{"compound": "MgHf2ZrN4", "space_group": "Imma", "method": "r²SCAN", "Re ε_r at 633 nm wavelength": -4.6, "imaginary part of the dielectric function at 633 nm": 3.1}